Relaxed structures from a DFT study of these cases:
- H2 adsorbed on a full inhibitor layer of methanethiol (bound by MeSH → CH3S* + ½ H2; 6.2 per nm²) on bare TiN(100)
- the reaction CH3S* + H2 → MeSH + H* at a full inhibitor layer of methanethiol (bound by MeSH → CH3S* + ½ H2; 6.2 per nm²) on bare TiN(100)

They can include metastable forms and reference structures, such as a clean host or a free molecule. Learned potentials proposed many of the starting structures, and made any amorphous part.

A slab (C11H35N80S11Ti80), relaxed in r2SCAN+rVV10 with the first 80 atoms held:
217
Lattice="13.3585 0 0 0 13.3585 0 0 0 27.5" pbc="T T F"
N 0 0 6
N 6.679 0 6
Ti 4.676 0.668 6
Ti 11.355 0.668 6
N 2.672 1.336 6
N 9.351 1.336 6
Ti 0.668 2.004 6
Ti 7.347 2.004 6
N 5.343 2.672 6
N 12.023 2.672 6
Ti 3.34 3.34 6
Ti 10.019 3.34 6
N 1.336 4.008 6
N 8.015 4.008 6
Ti 6.011 4.676 6
Ti 12.691 4.676 6
N 4.008 5.343 6
N 10.687 5.343 6
Ti 2.004 6.011 6
Ti 8.683 6.011 6
N 0 6.679 6
N 6.679 6.679 6
Ti 4.676 7.347 6
Ti 11.355 7.347 6
N 2.672 8.015 6
N 9.351 8.015 6
Ti 0.668 8.683 6
Ti 7.347 8.683 6
N 5.343 9.351 6
N 12.023 9.351 6
Ti 3.34 10.019 6
Ti 10.019 10.019 6
N 1.336 10.687 6
N 8.015 10.687 6
Ti 6.011 11.355 6
Ti 12.691 11.355 6
N 4.008 12.023 6
N 10.687 12.023 6
Ti 2.004 12.691 6
Ti 8.683 12.691 6
Ti 0 0 8.112
Ti 6.679 0 8.112
N 4.676 0.668 8.112
N 11.355 0.668 8.112
Ti 2.672 1.336 8.112
Ti 9.351 1.336 8.112
N 0.668 2.004 8.112
N 7.347 2.004 8.112
Ti 5.343 2.672 8.112
Ti 12.023 2.672 8.112
N 3.34 3.34 8.112
N 10.019 3.34 8.112
Ti 1.336 4.008 8.112
Ti 8.015 4.008 8.112
N 6.011 4.676 8.112
N 12.691 4.676 8.112
Ti 4.008 5.343 8.112
Ti 10.687 5.343 8.112
N 2.004 6.011 8.112
N 8.683 6.011 8.112
Ti 0 6.679 8.112
Ti 6.679 6.679 8.112
N 4.676 7.347 8.112
N 11.355 7.347 8.112
Ti 2.672 8.015 8.112
Ti 9.351 8.015 8.112
N 0.668 8.683 8.112
N 7.347 8.683 8.112
Ti 5.343 9.351 8.112
Ti 12.023 9.351 8.112
N 3.34 10.019 8.112
N 10.019 10.019 8.112
Ti 1.336 10.687 8.112
Ti 8.015 10.687 8.112
N 6.011 11.355 8.112
N 12.691 11.355 8.112
Ti 4.008 12.023 8.112
Ti 10.687 12.023 8.112
N 2.004 12.691 8.112
N 8.683 12.691 8.112
N 6.681 0.017 10.245
Ti 11.347 0.6 10.209
Ti 4.635 0.711 10.215
N 9.353 1.327 10.245
Ti 0.71 1.974 10.225
Ti 7.365 2.051 10.22
N 5.356 2.689 10.249
N 12.024 2.651 10.249
Ti 3.347 3.34 10.246
Ti 10.006 3.362 10.223
Ti 6.017 4.689 10.225
Ti 12.675 4.675 10.239
Ti 1.99 6.019 10.24
Ti 8.704 5.955 10.236
N 6.68 6.688 10.228
Ti 11.36 7.333 10.216
Ti 4.639 7.38 10.24
N 9.352 8.015 10.241
Ti 7.34 8.697 10.197
Ti 3.339 10.014 10.239
Ti 10.032 10.076 10.228
Ti 12.68 11.344 10.24
Ti 5.991 11.363 10.22
N 10.699 12.01 10.216
Ti 2.003 12.691 10.243
Ti 8.722 12.65 10.196
N 0 13.343 10.243
N 2.673 1.338 10.281
N 1.335 3.999 10.271
N 8.017 4.012 10.294
N 10.691 5.337 10.285
N 4.003 5.358 10.266
N 13.35 6.671 10.261
N 2.664 8.019 10.283
Ti 0.683 8.666 10.256
N 12.023 9.345 10.259
N 5.346 9.364 10.259
N 1.335 10.678 10.28
N 8.005 10.687 10.265
N 4.001 12.038 10.262
Ti 6.676 0.013 12.211
N 11.306 0.634 12.25
Ti 12.01 2.661 12.222
Ti 6.684 6.678 12.238
Ti 9.348 8.006 12.205
N 7.385 8.648 12.216
N 8.69 12.661 12.232
N 4.72 0.732 12.256
Ti 9.358 1.248 12.258
N 0.643 1.955 12.27
N 7.401 1.965 12.307
Ti 5.376 2.733 12.348
N 10.047 3.276 12.272
N 3.401 3.362 12.322
N 12.69 4.59 12.323
N 6.005 4.747 12.258
N 1.948 5.995 12.289
N 8.686 6.044 12.35
N 4.701 7.41 12.317
N 11.305 7.38 12.258
N 0.636 8.638 12.333
N 3.4 10.045 12.285
N 9.973 10.048 12.304
N 12.702 11.338 12.315
N 5.989 11.444 12.285
N 1.964 12.681 12.332
Ti 0 13.314 12.345
Ti 1.368 3.939 12.366
Ti 3.964 5.41 12.365
Ti 13.325 6.658 12.358
Ti 5.371 9.401 12.356
Ti 11.999 9.394 12.366
Ti 1.386 10.618 12.386
Ti 8.005 10.691 12.372
Ti 3.994 12.097 12.362
Ti 8.037 3.982 12.64
Ti 2.692 1.341 12.708
Ti 10.709 5.343 12.667
Ti 2.681 8.012 12.718
Ti 10.754 12.02 12.995
H 6.675 6.28 14.338
H 6.702 7.043 14.364
H 12.521 2.283 14.495
S 6.743 9.702 14.514
S 3.795 0.04 14.578
S 1.71 2.655 14.597
S 6.334 3.536 14.552
S 9.573 4.275 14.622
S 3.098 6.36 14.594
S 12.093 6.424 14.561
S 2.311 9.635 14.602
H 9.463 9.024 14.673
S 11.584 10.214 14.684
S 9.184 12.797 14.729
S 12.56 13.207 14.679
H 10.88 1.585 14.823
C 11.947 1.515 15.032
H 7.395 1.433 15.114
H 13.219 4.369 15.184
H 5.939 11.876 15.216
H 3.822 3.636 15.268
H 8.841 6.488 15.294
H 1.755 12.342 15.341
H 4.92 7.77 15.372
H 0.359 8.419 15.368
C 10.208 9.31 15.421
C 6.875 2.217 15.666
C 12.791 5.219 15.714
C 6.101 10.912 15.697
C 2.958 3.215 15.777
C 9.003 5.535 15.795
C 4.307 6.976 15.798
C 1.169 8.971 15.841
C 2.611 12.815 15.815
H 10.602 8.417 15.904
H 12.116 1.739 16.087
H 4.941 6.148 16.118
H 9.699 9.947 16.146
H 5.153 10.553 16.099
H 5.998 1.791 16.154
H 8.069 5.201 16.25
H 0.226 5.71 16.28
H 2.262 0.309 16.398
H 3.272 2.361 16.377
H 7.556 2.63 16.412
H 2.509 3.976 16.416
H 12.012 4.869 16.392
H 0.75 9.801 16.409
C 9.797 12.823 16.442
H 1.727 8.308 16.503
H 6.826 11.03 16.503
H 3.113 12.095 16.462
H 10.722 12.255 16.526
H 9.764 5.668 16.564
H 3.77 7.372 16.661
H 9.973 0.492 16.76
H 9.029 12.388 17.082

A slab (C11H35N80S11Ti80), relaxed in r2SCAN+rVV10 with the first 80 atoms held:
217
Lattice="13.3585 0 0 0 13.3585 0 0 0 27.5" pbc="T T F"
N 0 0 6
N 6.679 0 6
Ti 4.676 0.668 6
Ti 11.355 0.668 6
N 2.672 1.336 6
N 9.351 1.336 6
Ti 0.668 2.004 6
Ti 7.347 2.004 6
N 5.343 2.672 6
N 12.023 2.672 6
Ti 3.34 3.34 6
Ti 10.019 3.34 6
N 1.336 4.008 6
N 8.015 4.008 6
Ti 6.011 4.676 6
Ti 12.691 4.676 6
N 4.008 5.343 6
N 10.687 5.343 6
Ti 2.004 6.011 6
Ti 8.683 6.011 6
N 0 6.679 6
N 6.679 6.679 6
Ti 4.676 7.347 6
Ti 11.355 7.347 6
N 2.672 8.015 6
N 9.351 8.015 6
Ti 0.668 8.683 6
Ti 7.347 8.683 6
N 5.343 9.351 6
N 12.023 9.351 6
Ti 3.34 10.019 6
Ti 10.019 10.019 6
N 1.336 10.687 6
N 8.015 10.687 6
Ti 6.011 11.355 6
Ti 12.691 11.355 6
N 4.008 12.023 6
N 10.687 12.023 6
Ti 2.004 12.691 6
Ti 8.683 12.691 6
Ti 0 0 8.112
Ti 6.679 0 8.112
N 4.676 0.668 8.112
N 11.355 0.668 8.112
Ti 2.672 1.336 8.112
Ti 9.351 1.336 8.112
N 0.668 2.004 8.112
N 7.347 2.004 8.112
Ti 5.343 2.672 8.112
Ti 12.023 2.672 8.112
N 3.34 3.34 8.112
N 10.019 3.34 8.112
Ti 1.336 4.008 8.112
Ti 8.015 4.008 8.112
N 6.011 4.676 8.112
N 12.691 4.676 8.112
Ti 4.008 5.343 8.112
Ti 10.687 5.343 8.112
N 2.004 6.011 8.112
N 8.683 6.011 8.112
Ti 0 6.679 8.112
Ti 6.679 6.679 8.112
N 4.676 7.347 8.112
N 11.355 7.347 8.112
Ti 2.672 8.015 8.112
Ti 9.351 8.015 8.112
N 0.668 8.683 8.112
N 7.347 8.683 8.112
Ti 5.343 9.351 8.112
Ti 12.023 9.351 8.112
N 3.34 10.019 8.112
N 10.019 10.019 8.112
Ti 1.336 10.687 8.112
Ti 8.015 10.687 8.112
N 6.011 11.355 8.112
N 12.691 11.355 8.112
Ti 4.008 12.023 8.112
Ti 10.687 12.023 8.112
N 2.004 12.691 8.112
N 8.683 12.691 8.112
N 6.683 0.018 10.246
Ti 11.343 0.598 10.216
Ti 4.634 0.705 10.218
N 9.355 1.33 10.223
Ti 0.71 1.964 10.22
Ti 7.367 2.053 10.216
N 12.024 2.65 10.245
N 5.353 2.686 10.247
Ti 3.345 3.338 10.24
Ti 10.003 3.371 10.217
Ti 6.011 4.679 10.214
Ti 12.677 4.677 10.229
Ti 1.993 6.011 10.236
Ti 8.709 5.964 10.234
N 6.682 6.697 10.246
Ti 11.357 7.333 10.218
Ti 4.632 7.384 10.231
N 9.351 8.018 10.243
Ti 0.694 8.658 10.244
Ti 7.354 8.735 10.197
Ti 3.345 10.022 10.241
Ti 10.009 10.078 10.234
Ti 12.68 11.338 10.238
Ti 6.015 11.357 10.221
N 10.697 12.011 10.229
Ti 8.717 12.642 10.208
N 13.354 13.337 10.249
N 2.672 1.333 10.286
N 1.334 3.993 10.266
N 8.014 4.019 10.291
N 10.69 5.341 10.286
N 4.004 5.356 10.261
N 13.352 6.668 10.256
N 2.668 8.016 10.288
N 12.02 9.341 10.255
N 5.348 9.365 10.25
N 1.336 10.676 10.28
N 8.007 10.696 10.263
N 4.007 12.037 10.268
Ti 1.996 12.687 10.252
Ti 6.685 0.019 12.208
Ti 9.372 1.308 12.227
Ti 12.024 2.663 12.204
Ti 6.676 6.687 12.208
Ti 9.342 8.025 12.219
N 7.388 8.675 12.239
N 8.696 12.696 12.246
N 11.311 0.647 12.277
N 4.722 0.727 12.259
N 0.628 1.943 12.266
N 7.391 1.978 12.288
Ti 5.363 2.726 12.341
N 10.051 3.292 12.269
N 3.394 3.356 12.322
N 12.695 4.58 12.302
N 6.006 4.758 12.263
N 1.947 5.985 12.288
N 8.663 6.058 12.348
N 4.712 7.403 12.312
N 11.313 7.367 12.258
N 0.636 8.627 12.324
Ti 5.373 9.395 12.346
Ti 12.048 9.358 12.346
N 3.403 10.046 12.287
N 9.948 10.043 12.277
N 12.688 11.313 12.312
N 6.018 11.436 12.304
N 1.96 12.67 12.339
Ti 1.368 3.93 12.359
Ti 3.964 5.395 12.362
Ti 13.337 6.634 12.356
Ti 1.393 10.618 12.384
Ti 3.987 12.095 12.366
Ti 13.321 13.307 12.356
Ti 8.004 3.998 12.624
Ti 10.704 5.348 12.644
Ti 2.683 1.326 12.694
Ti 2.691 8.001 12.7
Ti 7.985 10.716 12.668
Ti 10.721 11.919 12.953
H 9.331 1.825 14.302
H 9.308 1.062 14.365
H 10.209 7.871 14.492
S 3.783 0.029 14.581
S 1.656 2.614 14.58
S 6.303 3.496 14.552
S 9.508 4.357 14.612
S 3.161 6.317 14.576
S 12.173 6.328 14.565
S 2.31 9.604 14.596
S 6.572 9.565 14.566
H 11.598 1.845 14.677
S 11.505 9.916 14.67
S 8.862 12.052 14.679
S 12.442 12.909 14.684
H 9.159 9.315 14.783
H 7.075 1.24 15.036
C 10.105 8.826 15.018
H 12.945 4.102 15.128
H 8.336 6.412 15.135
H 5.372 7.168 15.091
H 3.766 3.578 15.278
H 1.71 12.359 15.297
C 11.921 1.113 15.427
H 0.403 8.336 15.399
H 5.864 11.73 15.387
C 6.805 2.122 15.62
C 12.785 5.035 15.665
C 8.825 5.622 15.711
C 4.511 6.828 15.666
C 5.786 10.702 15.74
C 2.891 3.169 15.78
H 4.731 10.435 15.824
C 2.57 12.805 15.791
C 1.205 8.915 15.854
H 12.765 1.533 15.971
H 11.082 0.937 16.103
H 0.377 5.36 16.091
H 10.106 8.575 16.079
H 7.662 2.422 16.225
H 5.964 1.863 16.264
H 4.799 5.974 16.28
H 9.635 6.054 16.298
H 4.179 7.652 16.301
H 2.234 0.294 16.39
H 3.19 2.316 16.39
H 2.443 3.938 16.409
H 8.088 5.158 16.365
H 0.772 9.736 16.425
C 9.108 11.435 16.37
H 3.044 12.062 16.433
H 12.054 4.876 16.459
H 1.794 8.271 16.509
H 8.586 10.493 16.523
H 10.174 11.304 16.556
H 6.269 10.61 16.712
H 8.7 12.186 17.047

A slab (C11H33N80S11Ti80), relaxed in r2SCAN+rVV10 with the first 80 atoms held:
215
Lattice="13.3585 0 0 0 13.3585 0 0 0 27.5" pbc="T T F"
N 0 0 6
N 6.679 0 6
Ti 4.676 0.668 6
Ti 11.355 0.668 6
N 2.672 1.336 6
N 9.351 1.336 6
Ti 0.668 2.004 6
Ti 7.347 2.004 6
N 5.343 2.672 6
N 12.023 2.672 6
Ti 3.34 3.34 6
Ti 10.019 3.34 6
N 1.336 4.008 6
N 8.015 4.008 6
Ti 6.011 4.676 6
Ti 12.691 4.676 6
N 4.008 5.343 6
N 10.687 5.343 6
Ti 2.004 6.011 6
Ti 8.683 6.011 6
N 0 6.679 6
N 6.679 6.679 6
Ti 4.676 7.347 6
Ti 11.355 7.347 6
N 2.672 8.015 6
N 9.351 8.015 6
Ti 0.668 8.683 6
Ti 7.347 8.683 6
N 5.343 9.351 6
N 12.023 9.351 6
Ti 3.34 10.019 6
Ti 10.019 10.019 6
N 1.336 10.687 6
N 8.015 10.687 6
Ti 6.011 11.355 6
Ti 12.691 11.355 6
N 4.008 12.023 6
N 10.687 12.023 6
Ti 2.004 12.691 6
Ti 8.683 12.691 6
Ti 0 0 8.112
Ti 6.679 0 8.112
N 4.676 0.668 8.112
N 11.355 0.668 8.112
Ti 2.672 1.336 8.112
Ti 9.351 1.336 8.112
N 0.668 2.004 8.112
N 7.347 2.004 8.112
Ti 5.343 2.672 8.112
Ti 12.023 2.672 8.112
N 3.34 3.34 8.112
N 10.019 3.34 8.112
Ti 1.336 4.008 8.112
Ti 8.015 4.008 8.112
N 6.011 4.676 8.112
N 12.691 4.676 8.112
Ti 4.008 5.343 8.112
Ti 10.687 5.343 8.112
N 2.004 6.011 8.112
N 8.683 6.011 8.112
Ti 0 6.679 8.112
Ti 6.679 6.679 8.112
N 4.676 7.347 8.112
N 11.355 7.347 8.112
Ti 2.672 8.015 8.112
Ti 9.351 8.015 8.112
N 0.668 8.683 8.112
N 7.347 8.683 8.112
Ti 5.343 9.351 8.112
Ti 12.023 9.351 8.112
N 3.34 10.019 8.112
N 10.019 10.019 8.112
Ti 1.336 10.687 8.112
Ti 8.015 10.687 8.112
N 6.011 11.355 8.112
N 12.691 11.355 8.112
Ti 4.008 12.023 8.112
Ti 10.687 12.023 8.112
N 2.004 12.691 8.112
N 8.683 12.691 8.112
N 6.681 0.017 10.246
Ti 11.347 0.601 10.21
Ti 4.635 0.712 10.216
N 9.353 1.326 10.246
Ti 0.71 1.975 10.225
Ti 7.367 2.05 10.22
N 5.355 2.686 10.249
Ti 3.346 3.34 10.244
Ti 10.005 3.361 10.226
Ti 6.012 4.676 10.213
Ti 12.672 4.675 10.242
Ti 1.988 6.015 10.242
Ti 8.714 5.951 10.229
N 6.681 6.688 10.239
Ti 11.36 7.335 10.216
Ti 4.629 7.383 10.231
N 9.352 8.015 10.241
Ti 7.344 8.712 10.186
Ti 3.341 10.016 10.239
Ti 10.034 10.075 10.228
Ti 12.68 11.344 10.241
Ti 5.99 11.365 10.22
N 10.699 12.011 10.216
Ti 8.722 12.649 10.196
Ti 2.002 12.689 10.244
N 0 13.343 10.244
N 2.672 1.337 10.281
N 12.024 2.651 10.251
N 1.333 3.999 10.271
N 8.017 4.012 10.291
N 10.691 5.337 10.288
N 4.002 5.357 10.263
N 13.349 6.671 10.262
N 2.663 8.017 10.287
Ti 0.684 8.666 10.258
N 12.024 9.345 10.26
N 5.346 9.365 10.258
N 1.336 10.678 10.282
N 8.006 10.691 10.266
N 4.001 12.039 10.262
Ti 6.676 0.013 12.212
N 11.306 0.633 12.249
Ti 12.009 2.662 12.225
Ti 6.678 6.685 12.203
Ti 9.345 8.005 12.205
N 7.383 8.643 12.206
N 8.69 12.661 12.233
N 4.72 0.732 12.257
Ti 9.357 1.25 12.259
N 0.642 1.955 12.271
N 7.399 1.966 12.307
Ti 5.375 2.727 12.346
N 10.047 3.276 12.28
N 3.401 3.362 12.32
N 12.69 4.591 12.324
N 6.007 4.754 12.252
N 1.946 5.994 12.294
N 4.715 7.407 12.314
N 11.302 7.381 12.259
N 0.636 8.638 12.333
N 3.403 10.046 12.283
N 9.973 10.047 12.307
N 12.703 11.339 12.316
N 5.99 11.444 12.287
N 1.964 12.68 12.333
Ti 0.001 13.314 12.346
Ti 1.367 3.941 12.366
Ti 3.968 5.398 12.365
N 8.67 6.048 12.352
Ti 13.327 6.66 12.36
Ti 5.378 9.404 12.358
Ti 11.998 9.394 12.368
Ti 1.387 10.612 12.387
Ti 8.008 10.695 12.374
Ti 3.994 12.097 12.363
Ti 8.025 3.987 12.642
Ti 2.692 1.341 12.709
Ti 10.705 5.346 12.665
Ti 2.696 8.003 12.706
Ti 10.757 12.023 12.997
H 12.522 2.297 14.49
S 6.324 3.546 14.543
S 6.771 9.682 14.496
S 3.794 0.033 14.579
S 1.709 2.656 14.598
S 9.524 4.33 14.625
S 3.185 6.34 14.58
S 12.091 6.426 14.559
S 2.329 9.611 14.599
H 9.483 9.02 14.695
S 11.601 10.219 14.685
S 9.184 12.797 14.73
S 12.556 13.221 14.681
H 10.874 1.602 14.803
C 11.94 1.532 15.022
H 7.381 1.437 15.099
H 8.459 6.455 15.096
H 5.316 7.401 15.054
H 13.21 4.372 15.2
H 5.943 11.848 15.202
H 3.83 3.612 15.279
H 1.757 12.321 15.331
H 0.378 8.397 15.372
C 10.228 9.32 15.437
C 4.545 6.896 15.638
C 6.865 2.223 15.653
C 12.773 5.222 15.723
C 8.86 5.633 15.694
C 6.128 10.889 15.683
C 2.955 3.207 15.784
C 1.208 8.922 15.843
C 2.607 12.8 15.81
H 10.627 8.434 15.929
H 5.988 1.799 16.144
H 12.098 1.758 16.078
H 4.974 6.025 16.134
H 5.191 10.515 16.099
H 9.72 9.963 16.156
H 8.058 5.216 16.303
H 0.196 5.714 16.303
H 9.659 6.014 16.329
H 2.249 0.291 16.392
H 3.252 2.351 16.392
H 7.55 2.633 16.397
H 2.513 3.978 16.415
H 11.981 4.874 16.387
H 4.163 7.598 16.381
H 0.815 9.739 16.448
C 9.796 12.829 16.442
H 1.773 8.228 16.467
H 6.861 11.021 16.479
H 3.111 12.083 16.458
H 10.714 12.25 16.532
H 9.984 0.498 16.753
H 9.021 12.408 17.085

A slab (C10H31N80S10Ti80), relaxed in r2SCAN+rVV10 with the first 80 atoms held:
211
Lattice="13.3585 0 0 0 13.3585 0 0 0 27.5" pbc="T T F"
N 0 0 6
N 6.679 0 6
Ti 4.676 0.668 6
Ti 11.355 0.668 6
N 2.672 1.336 6
N 9.351 1.336 6
Ti 0.668 2.004 6
Ti 7.347 2.004 6
N 5.343 2.672 6
N 12.023 2.672 6
Ti 3.34 3.34 6
Ti 10.019 3.34 6
N 1.336 4.008 6
N 8.015 4.008 6
Ti 6.011 4.676 6
Ti 12.691 4.676 6
N 4.008 5.343 6
N 10.687 5.343 6
Ti 2.004 6.011 6
Ti 8.683 6.011 6
N 0 6.679 6
N 6.679 6.679 6
Ti 4.676 7.347 6
Ti 11.355 7.347 6
N 2.672 8.015 6
N 9.351 8.015 6
Ti 0.668 8.683 6
Ti 7.347 8.683 6
N 5.343 9.351 6
N 12.023 9.351 6
Ti 3.34 10.019 6
Ti 10.019 10.019 6
N 1.336 10.687 6
N 8.015 10.687 6
Ti 6.011 11.355 6
Ti 12.691 11.355 6
N 4.008 12.023 6
N 10.687 12.023 6
Ti 2.004 12.691 6
Ti 8.683 12.691 6
Ti 0 0 8.112
Ti 6.679 0 8.112
N 4.676 0.668 8.112
N 11.355 0.668 8.112
Ti 2.672 1.336 8.112
Ti 9.351 1.336 8.112
N 0.668 2.004 8.112
N 7.347 2.004 8.112
Ti 5.343 2.672 8.112
Ti 12.023 2.672 8.112
N 3.34 3.34 8.112
N 10.019 3.34 8.112
Ti 1.336 4.008 8.112
Ti 8.015 4.008 8.112
N 6.011 4.676 8.112
N 12.691 4.676 8.112
Ti 4.008 5.343 8.112
Ti 10.687 5.343 8.112
N 2.004 6.011 8.112
N 8.683 6.011 8.112
Ti 0 6.679 8.112
Ti 6.679 6.679 8.112
N 4.676 7.347 8.112
N 11.355 7.347 8.112
Ti 2.672 8.015 8.112
Ti 9.351 8.015 8.112
N 0.668 8.683 8.112
N 7.347 8.683 8.112
Ti 5.343 9.351 8.112
Ti 12.023 9.351 8.112
N 3.34 10.019 8.112
N 10.019 10.019 8.112
Ti 1.336 10.687 8.112
Ti 8.015 10.687 8.112
N 6.011 11.355 8.112
N 12.691 11.355 8.112
Ti 4.008 12.023 8.112
Ti 10.687 12.023 8.112
N 2.004 12.691 8.112
N 8.683 12.691 8.112
N 6.682 0.015 10.244
Ti 11.329 0.61 10.218
Ti 4.628 0.688 10.204
Ti 0.708 1.972 10.229
Ti 7.38 2.028 10.229
N 5.355 2.692 10.24
N 12.029 2.652 10.249
Ti 3.33 3.345 10.236
Ti 10.022 3.361 10.228
Ti 6.027 4.721 10.237
Ti 12.682 4.677 10.243
Ti 8.699 5.979 10.228
N 6.681 6.684 10.222
Ti 11.358 7.329 10.224
Ti 4.66 7.369 10.245
N 9.352 8.022 10.241
Ti 7.326 8.662 10.204
Ti 3.339 10.007 10.244
Ti 10.031 10.077 10.227
Ti 12.679 11.348 10.242
Ti 5.999 11.366 10.222
N 10.696 12.013 10.215
Ti 2.001 12.689 10.238
Ti 8.722 12.665 10.204
N 13.354 13.346 10.243
N 2.672 1.337 10.274
N 9.353 1.334 10.253
N 1.333 4.002 10.272
N 8.021 4.012 10.263
N 10.693 5.338 10.267
N 4.006 5.357 10.273
Ti 1.996 6.028 10.252
N 13.351 6.673 10.267
N 2.667 8.018 10.287
Ti 0.673 8.666 10.266
N 12.02 9.348 10.263
N 5.348 9.364 10.267
N 1.334 10.677 10.282
N 8.004 10.683 10.259
N 4 12.029 10.259
Ti 6.678 0.024 12.223
N 11.309 0.644 12.242
N 4.714 0.725 12.236
Ti 5.369 2.711 12.223
Ti 12.008 2.667 12.231
Ti 9.341 7.999 12.209
N 7.38 8.646 12.215
N 8.693 12.649 12.231
Ti 9.34 1.255 12.327
N 0.656 1.959 12.279
N 10.063 3.294 12.276
N 3.403 3.357 12.301
N 12.684 4.6 12.324
N 1.946 5.994 12.294
N 8.713 6.048 12.299
N 4.71 7.405 12.317
N 11.301 7.377 12.27
N 0.629 8.641 12.336
N 3.401 10.042 12.288
N 9.967 10.05 12.308
N 5.987 11.447 12.272
N 12.694 11.351 12.319
N 1.962 12.68 12.325
Ti 0.003 13.315 12.343
N 7.358 2.008 12.374
Ti 1.385 3.945 12.364
Ti 8.073 4.013 12.374
N 6.022 4.688 12.384
Ti 3.995 5.4 12.376
Ti 6.679 6.663 12.415
Ti 13.308 6.655 12.366
Ti 5.386 9.399 12.374
Ti 11.98 9.416 12.377
Ti 1.381 10.619 12.387
Ti 8.011 10.686 12.359
Ti 3.995 12.09 12.354
Ti 2.687 1.335 12.698
Ti 10.69 5.333 12.728
Ti 2.684 8.011 12.718
Ti 10.746 12.076 13.001
H 6.768 6.682 14.134
H 12.734 2.331 14.436
S 6.805 9.792 14.503
S 3.802 0.039 14.557
S 1.84 2.707 14.617
S 9.367 4.286 14.613
S 3.131 6.394 14.59
S 12.042 6.398 14.585
S 2.295 9.642 14.599
S 9.145 13.177 14.643
H 11.015 1.78 14.655
S 11.57 10.29 14.691
S 12.57 13.273 14.684
H 9.479 9.038 14.759
C 12.057 1.634 14.946
H 4.062 3.611 14.977
H 6.078 12.039 15.08
H 13.288 4.419 15.229
H 5.253 7.396 15.19
H 8.373 6.399 15.253
H 0.323 8.439 15.334
H 1.768 12.364 15.365
C 10.216 9.394 15.483
C 3.256 3.234 15.61
C 6.231 11.101 15.61
C 12.698 5.175 15.746
C 4.376 7.043 15.733
C 8.838 5.566 15.782
C 1.145 8.962 15.821
C 2.632 12.843 15.82
H 12.149 1.881 16.004
H 10.636 8.543 16.017
H 5.288 10.794 16.064
H 3.614 2.378 16.181
H 9.698 10.061 16.173
C 9.666 0.205 16.343
H 2.938 4.033 16.279
H 11.87 4.697 16.27
H 9.706 5.908 16.344
H 3.94 7.86 16.308
H 2.295 0.352 16.389
H 4.678 6.238 16.405
H 0.743 9.782 16.415
H 6.983 11.251 16.385
H 9.633 1.281 16.51
H 8.103 5.133 16.462
H 13.342 5.692 16.458
H 1.692 8.266 16.459
H 3.139 12.135 16.475
H 10.669 13.182 16.534
H 8.958 13.079 17.015
